Simulation summary

1. LaTeBr (P4/nmm): r2SCAN+D4 weight loss as bromine in the first decomposition step 23.1 %